At the hybrid DFT (HSE06) level, double perovskite La<sub>2</sub>MgZrO<sub>6</sub> shows a formation energy of -3.4 eV per atom.
According to r2SCAN+rVV10, ordered MgTe<sub>0.75</sub>S<sub>0.25</sub> in Pmm2 has a formation energy of -1.2 eV per atom.
At the DFT (r2SCAN) level, Zr<sub>8</sub>O<sub>3</sub>N<sub>9</sub> in R-3 shows a formation energy of -2.1 eV per atom.
According to DFT (r2SCAN), ErRuH5 in C2/m has a formation energy of -0.5 eV per atom.
According to DFT (r2SCAN), Ca5Si2IF in I4/mcm has a formation energy of -1.3 eV per atom.
According to DFT (r2SCAN), Nb<sub>4</sub>Rh<sub>17</sub>Te<sub>4</sub> in Amm2 has a formation energy of -0.5 eV per atom.
According to r2SCAN+rVV10, Rb2MgS3 in P-1 has a formation energy of -1.3 eV per atom.
At the r2SCAN+rVV10 level, Ba<sub>5</sub>YO<sub>6</sub> in C2/m shows a formation energy of -2.9 eV per atom.
According to DFT (r2SCAN), GeIrSe in P21/c has a formation energy of -0.4 eV per atom.
At the r2SCAN+rVV10 level, BiRu3O9 in R-3 shows a formation energy of -1.1 eV per atom.
At the r2SCAN+rVV10 level, rock-salt SrSe in Fm-3m shows a formation energy of -2.4 eV per atom. As measured, SrSe (Fm-3m) has a formation enthalpy of -385.8 kJ/mol (298 K).
At the r2SCANh level, Be<sub>13</sub>C<sub>5</sub>N<sub>2</sub> in P4/mmm shows a formation energy of -0.5 eV per atom.
At the DFT (r2SCAN) level, Zr<sub>13</sub>Nb<sub>6</sub>C<sub>18</sub>O<sub>2</sub> in R-3m shows a formation energy of -1.0 eV per atom.
According to DFT (r2SCAN), Si<sub>3</sub>As<sub>2</sub>H<sub>6</sub> in I2<sub>1</sub>3 has a formation energy of 0.0 eV per atom.
According to HSEsol, CdZnBe<sub>3</sub>S<sub>5</sub> in P2<sub>1</sub> has a formation energy of -1.1 eV per atom.
According to DFT (r2SCAN), Na3Ga3SiSe8 in P4/nbm has a formation energy of -0.9 eV per atom.